DFT results

## Ti2IBrCl2 in Pmn21
r²SCAN+U+rVV10 results
hole density-of-states effective mass: 11 m_e
valence band effective density of states Nv at 300 K: 9e+20 cm^-3
valence-band separation Ev1 − Ev2 within the VBM spin channel: 0.00 eV

## NiF₃ in C2/m
r²SCAN+U+rVV10 results
hole density-of-states effective mass: 16 m_e
valence band effective density of states Nv at 300 K: 1.7e+21 cm^-3
valence-band separation Ev1 − Ev2 within the VBM spin channel: 0.00 eV

## VO(PO₄) in C2/m
r²SCAN+rVV10 results
hole density-of-states effective mass: 2.8 m_e
valence band effective density of states Nv at 300 K: 1.2e+20 cm^-3
energy separation between the two highest valence bands: 0.23 eV

## GeH2At2 in C2/m
r²SCAN+rVV10 results
hole density-of-states effective mass: 7.6 m_e
valence band effective density of states Nv at 300 K: 5.3e+20 cm^-3
energy separation between the two highest valence bands: 0.62 eV

## Sn₂P₂O₇ in C2/c
r²SCAN+rVV10 results
hole density-of-states effective mass: 0.78 m_e
valence band effective density of states Nv at 300 K: 1.7e+19 cm^-3
energy separation between the two highest valence bands: 0.14 eV

## C₁₁H₁₁NO₅Zn in P2₁
r²SCAN+rVV10 results
hole density-of-states effective mass: 8.4 m_e
valence band effective density of states Nv at 300 K: 6.1e+20 cm^-3
energy separation between the two highest valence bands: 0.04 eV

## MnInIBr₂ in P2₁/m
r²SCAN+U+rVV10 results
hole density-of-states effective mass: 2.7 m_e
valence band effective density of states Nv at 300 K: 1.1e+20 cm^-3
valence-band separation Ev1 − Ev2 within the VBM spin channel: 0.56 eV

## La₂SnBr₈ in C2/m
r²SCAN+rVV10 results
hole density-of-states effective mass: 6.3 m_e
valence band effective density of states Nv at 300 K: 4e+20 cm^-3
energy separation between the two highest valence bands: 0.79 eV

## As2Se3 in P21/m
r²SCAN+rVV10 results
hole density-of-states effective mass: 1.9 m_e
valence band effective density of states Nv at 300 K: 6.8e+19 cm^-3
energy separation between the two highest valence bands: 0.00 eV

## CrV₂S₆ in P2/c
r²SCAN+rVV10 results
hole density-of-states effective mass: 1.8 m_e
valence band effective density of states Nv at 300 K: 5.9e+19 cm^-3
valence-band separation Ev1 − Ev2 within the VBM spin channel: 0.14 eV

## Hg₂O(NO₃) in P2₁/c
r²SCAN+rVV10 results
hole density-of-states effective mass: 1.4 m_e
valence band effective density of states Nv at 300 K: 4.3e+19 cm^-3
energy separation between the two highest valence bands: 0.25 eV

## LaVSe₄ in P-1
r²SCAN+rVV10 results
hole density-of-states effective mass: 2.2 m_e
valence band effective density of states Nv at 300 K: 7.9e+19 cm^-3
energy separation between the two highest valence bands: 0.12 eV

## Fr2LiAlAs2 in Ibam
r²SCAN+rVV10 results
hole density-of-states effective mass: 5.5 m_e
valence band effective density of states Nv at 300 K: 3.2e+20 cm^-3
energy separation between the two highest valence bands: 0.26 eV

## CuP4Se4I in Cmce
r²SCAN+rVV10 results
hole density-of-states effective mass: 1.5 m_e
valence band effective density of states Nv at 300 K: 4.4e+19 cm^-3
energy separation between the two highest valence bands: 0.09 eV

## FeThBr6 in C2/c
r²SCAN+U+rVV10 results
hole density-of-states effective mass: 12 m_e
valence band effective density of states Nv at 300 K: 9.9e+20 cm^-3
valence-band separation Ev1 − Ev2 within the VBM spin channel: 0.27 eV

## C₂₆H₂₆Cu₂N₈O₈ in P-1
r²SCAN+rVV10 results
hole density-of-states effective mass: 5.9 m_e
valence band effective density of states Nv at 300 K: 3.6e+20 cm^-3
valence-band separation Ev1 − Ev2 within the VBM spin channel: 0.09 eV
energy offset to the valence-band maximum of the other spin channel: 0.42 eV

## InIBr₂ in P-1
r²SCAN+rVV10 results
hole density-of-states effective mass: 1.9 m_e
valence band effective density of states Nv at 300 K: 6.7e+19 cm^-3
energy separation between the two highest valence bands: 0.30 eV

## HgCdS2 in P21/m
r²SCAN+rVV10 results
hole density-of-states effective mass: 0.98 m_e
valence band effective density of states Nv at 300 K: 2.4e+19 cm^-3
energy separation between the two highest valence bands: 0.05 eV

## C26H32Cd2N6O12 in P-1
r²SCAN+rVV10 results
hole density-of-states effective mass: 11 m_e
valence band effective density of states Nv at 300 K: 8.8e+20 cm^-3
energy separation between the two highest valence bands: 0.05 eV

## V₆O₅F₁₉ in Cm
r²SCAN+U+rVV10 results
hole density-of-states effective mass: 7.6 m_e
valence band effective density of states Nv at 300 K: 5.2e+20 cm^-3
valence-band separation Ev1 − Ev2 within the VBM spin channel: 1.50 eV

## C₆H₆IKO₄S in P2₁/c
r²SCAN+rVV10 results
hole density-of-states effective mass: 8.4 m_e
valence band effective density of states Nv at 300 K: 6.1e+20 cm^-3
energy separation between the two highest valence bands: 0.00 eV

## PaS₃ in P2₁/m
r²SCAN+rVV10 results
hole density-of-states effective mass: 5.3 m_e
valence band effective density of states Nv at 300 K: 3.1e+20 cm^-3
energy separation between the two highest valence bands: 0.11 eV

## AgBSe2 in P-1
r²SCAN+rVV10 results
hole density-of-states effective mass: 1.2 m_e
valence band effective density of states Nv at 300 K: 3.2e+19 cm^-3
energy separation between the two highest valence bands: 0.46 eV

## C₁₂H₂₂CaO₁₄ in C2
r²SCAN+rVV10 results
hole density-of-states effective mass: 9.6 m_e
valence band effective density of states Nv at 300 K: 7.4e+20 cm^-3
energy separation between the two highest valence bands: 0.02 eV